Simulation summary

At the BEEF-vdW level, the (10-10) surface plane of In2S in No. 157 (film 5.7 angstroms in thickness) shows an EA of 3.63 eV. According to PBEsol, the (10-10) surface plane of SrSn2Se3 in No. 164 (film 11.1 angstroms in thickness) has an EA of 4.29 eV. According to LDA, the (11-20) surface of MgPbSnS3 in P3m1 (5.9 Å film) has an EA of 4.27 eV. At the PBEsol level, the (110) surface plane of SrScCuTe3 in No. 63 (film 12.1 angstroms in thickness) shows an EA of 3.84 eV. In experiments on Ag2S (P21/c), the electron affinity is 3.66 eV. At the PBEsol+D3 level, the (001) surface plane of Ag2S in No. 19 (film 10.6 angstroms in thickness) shows an EA of 5.13 eV. At the PBEsol+D3 level, the (010) surface plane of ordered Si0.5Ge0.5O2 in No. 65 (film 12.3 angstroms in thickness) shows an EA of 5.46 eV. At the HLE17 level, the (010) surface plane of BeZnTe2 in No. 33 (film 8.2 angstroms in thickness) shows an EA of 3.75 eV. At the r2SCAN+rVV10 level, the (11-20) surface of In4PAsSb2 in P3m1 (8.8 Å film) shows an EA of 3.85 eV. At the HSE06 level, the (001) surface plane of orthorhombic antiperovskite Sr3SiO (film 3.5 angstroms in thickness) shows an EA of 2.21 eV. According to HISS+SOC, the (010) surface of SrAgBiSe3 in P21/m (4.2 Å film) has an EA of 3.52 eV. According to BEEF-vdW, the (100) surface plane of CdHg4S2Se3 in No. 44 (film 4.3 angstroms in thickness) has an EA of 4.56 eV. According to r2SCAN+D3(BJ), a sheet of InClBr2 in P1 (1 layer) has an EA of 4.00 eV. At the rMS-RPBEl level, the (010) surface plane of Ag2SnSSe2 in No. 36 (film 10.9 angstroms in thickness) shows an EA of 4.54 eV. According to HSEsol, the (010) surface plane of MnBiSe2Br in No. 62 (film 8.0 angstroms in thickness) (remark: not the ground state) has an EA of 3.81 eV. According to SG4, the (100) surface plane of YAuO in No. 129 (film 9.5 angstroms in thickness) has an EA of 3.40 eV. According to vdW-DF, a (001) film of CsHg2GaSe4 (about 9 Å thick (on the ordered crystal's own axes), with Zn for the outermost Hg) has an EA of 3.58 eV.